{"formula": "tetragonal Ba3Sr3Pb2SO", "sg": "I-42m", "xc": "HSE06", "remark": "doubtful: it includes the strain energy of another functional's geometry", "energy of mixing ΔE_mix (reference states: Ba3Sr3Pb2O2 and Ba3Sr3Pb2S2, both in space group P-4m2) [meV atom⁻¹]": 3.791}